First-principles data

[DFT-LDA] CsPCl6 [F-43m] (remark: doubtful): hole mass (harmonic mean over directions) = 1.444 m_e
[MS-B86bl] Hg2CrAl3O8 [R-3m]: hole mass (harmonic mean over directions) = 3.114 m_e, largest spin moment on one atom = 2.910 μB
[WC] ordered MgSe0.125Te0.875 [Fmm2], under biaxial strain of +1.5% in the (100) plane: hole mass (harmonic mean over directions) = 0.680 m_e
[r2SCAN meta-GGA] LuAuO2 [R-3m]: hole mass (harmonic mean over directions) = 0.522 m_e, shear modulus (Hill average) = 31.51 GPa, Young's modulus (Hill average) = 87.61 GPa, elastic constant C11 = 186.7 GPa, elastic constant C12 = 67.64 GPa
[HLE17] Sr2NbIrO6 [Fm-3m] (remark: doubtful): hole mass (harmonic mean over directions) = 1.866 m_e
[DFT-LDA] ordered SnSe0.75Te0.25, freestanding sheet, +1.5% equibiaxial in-plane strain: hole mass (harmonic mean over directions) = 0.237 m_e
[r2SCAN+D3(BJ)] C6H6Al2F2O4 [P-1] (remark: doubtful): hole mass (harmonic mean over directions) = 1.750 m_e
[r2SCAN meta-GGA] RbKC2O2 [Cmcm], +1.5% uniaxial strain along [010] (remark: doubtful): hole mass (harmonic mean over directions) = 2.691 m_e
[AK13] PbSnMgTe3 [C2/c], C2 order with 71% unlike pairs: hole mass (harmonic mean over directions) = 0.144 m_e
[mBJ] zinc-blende BeS: hole mass (harmonic mean over directions) = 0.547 m_e
[SOGGA] Pb2ZrO2Se2 [I4/mmm], +3% strain applied along the [110] axis: hole mass (harmonic mean over directions) = 0.267 m_e, energy relative to the unstrained cell = 10.82 meV/atom, uniaxial stress, positive in tension = 5.836 GPa
[GGA-PBEsol] Li2CdSTe [P3m1], +4.5% biaxial strain in the (0001) plane, other dimensions held: hole mass (harmonic mean over directions) = 0.359 m_e, energy relative to the unstrained cell = 21.50 meV/atom, mean in-plane stress, positive in tension = 3.231 GPa
[r2SCAN meta-GGA] Ca3AlO4F [I4/mcm]: hole mass (harmonic mean over directions) = 1.836 m_e
[r2SCAN meta-GGA] Hg2Mg3S4Se [I-4m2]: hole mass (harmonic mean over directions) = 0.471 m_e, shear modulus (Hill average) = 17.63 GPa, Young's modulus (Hill average) = 47.97 GPa, elastic constant C11 = 89.22 GPa, elastic constant C12 = 35.17 GPa
[rev-vdW-DF2] Sn4Mg4Te3Se5 [Cmm2]: hole mass (harmonic mean over directions) = 0.224 m_e
[r2SCAN+D3(BJ)] CsMg3CdP3 [Pmm2]: hole mass (harmonic mean over directions) = 1.389 m_e
[r2SCAN meta-GGA] MgCd2Te3 [C2], +3% shear deformation between [100] and [010]: hole mass (harmonic mean over directions) = 0.426 m_e, energy relative to the unstrained cell = 1.485 meV/atom, shear stress = 0.511 GPa
[rev-vdW-DF2] alpha-As2Te3 [C2/m], +4.5% shear strain between [001] and [010] (remark: doubtful: the gap is so narrow that the bands may be inverted): hole mass (harmonic mean over directions) = 0.138 m_e [lab value: unstrained As2Te3 (C2/m): hole mass = 0.5 m_e]
[r2SCAN meta-GGA] InPbI3 [Cmcm]: hole mass (harmonic mean over directions) = 1.069 m_e
[r2SCAN+D4] C8H6Cl4 [P-1] (remark: doubtful): hole mass (harmonic mean over directions) = 4.767 m_e
[GLLB-SC] CdClI [P21/m] (remark: doubtful): hole mass (harmonic mean over directions) = 0.785 m_e
[DFT-LDA] ScYSe3 [P2_1/m]: hole mass (harmonic mean over directions) = 0.388 m_e
[M11-L] Mg3Zn3S4Se2 [P3m1]: hole mass (harmonic mean over directions) = 0.607 m_e
[TPSS] α-cristobalite SiO2 [P41212], +4.5% shear strain between [001] and [100] (remark: doubtful: the cell may not be fully relaxed): hole mass (harmonic mean over directions) = 1.827 m_e